Relaxed structures from a DFT study of one impact of a neutral 50 eV Ar atom on Si(111), with one H on each top Si atom, after 5.2 exchanges per nm² of H for F; incident along the normal, on a line that passes 1.28 Å from F 1.6 Å above the top and 1.25 Å from Si 0.1 Å below the top

They can include metastable forms, forms that only their symmetry keeps from distorting, and reference structures, such as a clean host or a free molecule. Many lattices were held, and may come from another functional. Learned potentials proposed many of the starting structures, and made any amorphous part.

A slab after an impact (1 Ar, 6 F, 12 H and 72 Si atoms), relaxed in r2SCAN with the first 27 atoms held:
91
Lattice="-5.7655 9.9861 0 -5.7655 -9.9861 0 0 0 27.3" pbc="T T F"
H -5.766 -5.548 2
H -7.687 -2.219 2
H -3.844 -2.219 2
H -9.609 1.11 2
H -5.766 1.11 2
H -1.922 1.11 2
H -7.687 4.438 2
H -3.844 4.438 2
H -5.766 7.767 2
Si -5.766 -5.548 3.496
Si -7.687 -2.219 3.496
Si -3.844 -2.219 3.496
Si -9.609 1.11 3.496
Si -5.766 1.11 3.496
Si -1.922 1.11 3.496
Si -7.687 4.438 3.496
Si -3.844 4.438 3.496
Si -5.766 7.767 3.496
Si -3.844 -6.657 4.28
Si -5.766 -3.329 4.28
Si -1.922 -3.329 4.28
Si -7.687 0 4.28
Si -3.844 0 4.28
Si 0 0 4.28
Si -5.766 3.329 4.28
Si -1.922 3.329 4.28
Si -3.844 6.657 4.28
Si -3.911 0.125 6.509
Si -7.613 -6.655 6.631
Si -5.745 -3.358 6.613
Si -7.697 -0.017 6.647
Si -9.626 3.293 6.62
Si -5.772 3.382 6.631
Si -9.573 -3.355 6.658
Si -2.001 -3.285 6.68
Si -0.079 -0.097 6.757
Si -5.716 -1.133 7.317
Si -3.864 -4.496 7.445
Si -7.69 2.218 7.365
Si -3.804 2.314 7.387
Si -5.784 5.596 7.434
Si -5.736 -7.851 7.455
Si -7.643 -4.461 7.475
Si -9.567 -1.175 7.526
Si -2.237 -1.064 7.524
Si -4.336 -0.837 9.181
Si -7.621 2.151 9.691
Si -5.592 -8.024 9.807
Si -3.929 -4.541 9.808
Si -3.677 2.367 9.754
Si -5.774 5.448 9.784
Si -7.502 -4.584 9.854
Si -9.081 -1.309 9.878
Si -5.541 1.04 10.082
Si -7.699 4.368 10.61
Si -5.679 -5.852 10.657
Si -4.698 -2.493 10.746
Ar -1.555 -1.619 10.654
Si -9.385 0.906 10.659
Si -1.882 1.31 10.685
Si -3.739 4.572 10.732
Si -7.141 -2.466 10.804
Si -4.663 7.071 10.954
Si -5.418 0.979 12.345
Si -5.448 -5.794 13.005
Si -3.867 -2.377 12.972
Si -9.405 0.96 13.029
Si -1.715 0.988 13.008
Si -7.635 4.244 12.969
Si -3.608 4.252 13.075
Si -5.479 7.508 13.116
Si -7.477 -2.472 13.169
Si -5.588 3.063 13.306
Si -3.753 -0.076 13.498
Si -7.57 6.51 13.607
Si -11.332 -0.204 13.702
Si -7.402 -6.813 13.782
Si -5.592 -3.628 13.927
Si -9.401 -3.582 13.999
Si -7.763 -0.328 14.134
Si -9.314 3.029 14.145
Si -5.68 0.627 14.722
H -5.62 2.287 14.874
H -11.396 -0.189 15.19
F -8.119 2.535 15.215
F -7.659 6.604 15.221
F -7.505 -6.796 15.393
F -4.516 -6.614 15.421
H -5.542 -3.709 15.413
F -9.315 -3.685 15.603
F -8.469 -0.628 15.567
